Within r²SCAN, a neutral Al-on-Pd antisite in Ti2Pd2Au2InAl (P-4m2) (32-atom cell) is found to have a density of states within about 0.4 eV of the Fermi level of 0.531 states/eV per atom.
Cu substituting for Pt (8-fold site) in LaPt4Ga6 (P-6m2) (1 in 12) was studied in HSE06, where its density of states within about 0.4 eV of the Fermi level equals 0.296 states/eV per atom.
Within HISS, a Sn-for-Bi substitution (SnBi) in Ni2InBiO6 (R3) (1 in 4) is found to have a density of states within about 0.4 eV of the Fermi level of 0.071 states/eV per atom, a spin polarisation near the Fermi level of 100 %, a net spin moment of the cell of 15 μB and a largest spin moment on one atom of 1.765 μB.
VNbC (P3m1) was studied in GGA-PBEsol, where its density of states within about 0.4 eV of the Fermi level equals 0.628 states/eV per atom.